Computed values

Q: What does DFT (PBE) give for CdHgSeTe (space group Pmm2) (-3% biaxial strain in the (001) plane)?
A: The strain energy is 7.817 meV per atom and the average in-plane stress (σxx + σyy)/2 (tensile > 0) is -1.250 GPa.

Task: estimate the MACE-MPA-0 (machine-learned potential) result for PdNi3SiGe3 (space group Pm) (+1.2% uniaxial strain along [100]).
Answer: strain energy 0.632 meV per atom and applied uniaxial stress (σ > 0 for tension) 1.183 GPa

Task: estimate the DFT-LDA result for an isolated sheet of VSSe (-0.5% biaxial strain in its plane) (remark: doubtful).
Answer: strain energy 0.402 meV per atom and mean in-plane 2D stress (positive = tensile) -0.503 N/m

Task: estimate the DFT (PBEsol) result for In4Ga4As7Sb (space group Amm2) (-2.4% uniaxial strain along [100]).
Answer: strain energy 3.976 meV per atom and applied uniaxial stress (σ > 0 for tension) -2.068 GPa